## barium hafnium selenide Ba2HfSe4 (I4/mmm, No. 139)
r²SCAN results
theoretical E_g: 0.8 eV